F diffusion along the Σ5(210)[001] STGB in fcc Al by PBEsol (remark: the same calculation in r2SCAN missed its lab check) -> energy of substitutional F relative to the lowest-energy F configuration there 0.00 eV, ΔE(F_Al–V_Al) vs. the lowest-energy F configuration there 0.32 eV, energy of F in the interstitial position above its ground-state configuration there 0.08 eV
F diffusion along the Σ3(111)[11̄0] symmetric tilt GB in bcc W by r2SCAN (remark: this method missed its lab check) -> energy of substitutional F relative to the lowest-energy F configuration there 0.61 eV, energy of F in the interstitial position above its ground-state configuration there 0.00 eV